Computed values

1. ZrHf4 (space group I4/m, #87): DFT-r2SCAN volume 22.6 A^3/atom
2. AlInS2 (space group C2/c, #15): DFT-PBEsol frequency of the lowest Γ-point optical mode (negative values denote imaginary frequencies) 25.60 cm^-1
3. MoHf3C2Si2 (space group P3m1, #156): PET-OMat-S (machine-learned potential) enthalpy of formation -0.67 eV atom⁻¹
4. NaBrF2 (space group P63/mmc, #194), -0.5% uniaxial strain parallel to [0001]: DFT-PBEsol volume 18.3 A^3/atom